{"formula": "RbLa₃Hf₄Sb₂Te₂O₂₄", "sg": "P3̄", "case": "face: (1 0 4)", "xc": "r²SCAN", "share of the equilibrium shape on {104} [%]": 26}